Simulation summary

Crystal  Space group  System  Functional  Result
V₄In₂CN (101̄0) surface  P3̄m1  5.2 Å film  MACE-MPA-0 (machine-learned potential)  E_surf 1.92 J m-2
BeZn₃Te₄  P4̄m2  selenium substituting for tellurium (next to 2 Be and 2 Zn), 1 in 16  HSE  calculated largest Eg near the Fermi energy 2.503 eV; calculated energy separation between the highest filled and lowest empty states 2.503 eV
tavorite-type LiFeSO₄F  -  -  WC  largest local magnetic moment (spin contribution) 3.575 Bohr magnetons
Hf₃Zr₂N₄ (110) surface  C2/m  6.0 Å film  r²SCAN  N(E) within ~0.2 eV of EF 0.495 states/eV per atom